InLiO (P4/mmm) by DFT (PBE) -> volume per atom 13.8 Å³ per atom